Simulation summary

## Ta2Si (I4/mcm), -1.2% [100] uniaxial strain
HSE06 hybrid DFT results
average volume per atom: 15.9 A^3/atom

## Li3Ga (Fm-3m), at 3 GPa
r2SCAN meta-GGA results
average volume per atom: 14.5 A^3/atom